At the r2SCAN level, the Mössbauer hyperfine parameters of 197Au in CaAuGaAl (#12) shows a quadrupole splitting (Au) of -0.95 mm/s, a field gradient Vzz (Au) of -8.19 ×10²¹ V/m² and a field gradient's asymmetry (Au) of 0.74. According to HSE06 with spin–orbit coupling, Ga2S3 (R-3m) has a undoped conductivity over relaxation time (600 K) of 0.0011 ×10¹⁸ per Ω m s and a undoped conductivity over relaxation time (900 K) of 0.052 ×10¹⁸ per Ω m s. According to r²SCAN+rVV10, HgBr₂ (#36) has a field gradient Vzz (Hg) of -45.0 ×10²¹ V/m², a field gradient's asymmetry (Hg) of 0.03, a quadrupole coupling size (Hg) of 421 MHz and a highest NQR line (Hg) of 211 MHz. At the r²SCAN+rVV10 with HSE06 band edges level, the tetragonal InGaP₂(100) [zincblende (110)]/cubic PbSe(100) interface (remark: this method missed its lab check) shows a conduction offset (film less substrate) of 1.26 eV. At the r²SCAN with HSE06 band edges level, Mgᵢ in ferroelectric orthorhombic HfO₂ (in the growth regime where the defect forms most readily) (remark: further charges may be stable) shows a formation energy with Fermi level at valence band top (charge +1) of 0.13 eV. According to HSE06, Cs2TlF6 (Fm-3m) has a calculated band gap of 0.4 eV. At the HSE06 with spin–orbit coupling level, Ba₂SrTe₃ (#164) shows a undoped conductivity over relaxation time (900 K) of 3.1e-05 ×10¹⁸ per Ω m s. At the r2SCAN level, a random alloy of Lu2Ru0.5Ti1.5O7 (Fd-3m) shows a mean nearest neighbour distances (Ru–O) of 1.99 Å and a mean nearest neighbour distances (Ti–O) of 1.95 Å. According to r²SCAN with spin–orbit coupling, HfMnAu₆ (#12) has a magnetic anisotropy constant of 0.16 MJ/m³, a magnetic anisotropy energy of 0.14 meV per magnetic atom and a magnetic anisotropy field of 1.1 T. At the r2SCAN level, Zr₂Ir₃Si (#166) shows a quadrupole coupling size (Ir) of 289 MHz and a highest NQR line (Ir) of 150 MHz. According to r2SCAN, the Mössbauer hyperfine parameters of 193Ir in CaIrZn (#12) has a quadrupole splitting (Ir) of -0.58 mm/s, a field gradient Vzz (Ir) of -3.36 ×10²¹ V/m² and a field gradient's asymmetry (Ir) of 0.84. According to r2SCAN, CaNi₅P₂ (#71) has a colour CIELAB (C*) of 4. At the r2SCAN level, BiP₃O₉ (#14) (calculated at 600 K) shows a heat capacity weighted anharmonic linewidth percent of frequency of 4.4. According to r2SCAN, SrAu (#63) has a field gradient Vzz (Au) of 12.6 ×10²¹ V/m² and a field gradient's asymmetry (Au) of 0.57. According to r2SCAN, the EuSi₂/Si(100) interface, with Zr segregation has an interface energy of 0.78 J/m². According to r²SCAN+rVV10 with HSE06 band edges, O_N in ZrNBr (#166) (in the growth regime where the defect forms most readily) (remark: further charges may be stable) has a formation energy with Fermi level in mid gap of -1.04 eV. According to r2SCAN, Y5Mg (C2/m) has a field gradient Vzz (Mg) of 0.38 ×10²¹ V/m², a field gradient's asymmetry (Mg) of 0.06, a quadrupole coupling size (Mg) of 1.80 MHz and a highest NQR line (Mg) of 0.541 MHz. According to r2SCAN, AuSi (C2/m) has a field gradient Vzz (Au) of 34.4 ×10²¹ V/m², a field gradient's asymmetry (Au) of 0.72, a quadrupole coupling size (Au) of 455 MHz and a highest NQR line (Au) of 246 MHz. According to r2SCAN, BaGa₂O₄ (#9) has a rms displacement along one axis at 298 K (Ba) of 0.111 Å, a rms displacement along one axis at 298 K (Ga) of 0.089 Å and a rms displacement along one axis at 298 K (O) of 0.107 Å. According to r²SCAN with spin–orbit coupling, Ti₄Nb₃Sn (#123) has a magnetic anisotropy constant of -0.30 MJ/m³ and a magnetic anisotropy energy of -0.066 meV per magnetic atom. At the r²SCAN with spin–orbit coupling level, ScMnRu (#74) shows a magnetic anisotropy constant of 1.99 MJ/m³ and a magnetic anisotropy energy of 0.60 meV per magnetic atom. According to r2SCAN, PdPtCu6 (P4/mmm) has a field gradient Vzz (Pt) of -0.41 ×10²¹ V/m² and a field gradient's asymmetry (Pt) of 0.00. According to r2SCAN, Sc₇Au₃N₂ (#65) has a universal anisotropy index of 0.28. At the r²SCAN with spin–orbit coupling level, Ni₂Pd₂Pt (#71) shows an orbital moments (spins along c, Ni) of 0.050 μB, an orbital moments (spins along c, Pd) of 0.034 μB, an orbital moments (spins along c, Pt) of 0.118 μB, an orbital moments (spins along a, Ni) of 0.054 μB, an orbital moments (spins along a, Pd) of 0.018 μB and an orbital moments (spins along a, Pt) of 0.145 μB. According to HSE06, Hᵢ in half-Heusler LiAlGe has a transition level above valence band (+1/-1) of 0.14 eV and a transition level below conduction band (+1/-1) of 0.27 eV. At the r²SCAN+rVV10 level, Ba₆IrO₂ (#12) shows a resistivity times mean free path along worst axis of 425 ×10⁻¹⁶ Ω m². According to r²SCAN with HSE06 band edges, Tm_Pr in PrInO₃ perovskite (in the growth regime where the defect forms most readily) (remark: further charges may be stable) has a formation energy with Fermi level at valence band top (charge 0) of 0.58 eV. At the r2SCAN level, RhPtSb₄ (#14) shows a field gradient's asymmetry (Rh) of 0.18, a field gradient Vzz (Pt) of -3.61 ×10²¹ V/m² and a field gradient's asymmetry (Pt) of 0.39. According to r2SCAN, the Mössbauer hyperfine parameters of 197Au in Nb₄AuB₂S (#187) has a quadrupole splitting (Au) of -4.02 mm/s, a field gradient Vzz (Au) of -37.9 ×10²¹ V/m² and a field gradient's asymmetry (Au) of 0.00. According to r2SCAN, Ba₃P₄O₁₃ (#2) (calculated at 300 K) has a frequency below which heat is carried (90%) of 372 cm-1. According to r²SCAN with spin–orbit coupling, AuCrSe₂ (#166) has a magnetic anisotropy constant of -0.36 MJ/m³ and a magnetic anisotropy energy of -0.20 meV per magnetic atom. At the r²SCAN+rVV10 level, Np(HPO₃)₂ (#164) shows a formation energy of -2.3 eV per atom.